Calculated properties

With r2SCAN+rVV10, we obtain for a surface O atom (bonded to Si, and to Si of the adsorbate; 0.9 Å below the adsorbate-free surface's top heavy atom) beside reacted SiF4 (split into F3Si (on O) and F (on Si)) on dehydrated a-SiO2 (strained, exposed Si sites, 1.4 free OH nm⁻²) (coverage 0.69 per nm²) (remark: one small patch, and a learned potential made the glass; the surface is metastable, as it has a lower form; other products may be lower) a bond length O-Si of 1.62 Å and a bond length O-Si (to the adsorbate) of 1.57 Å.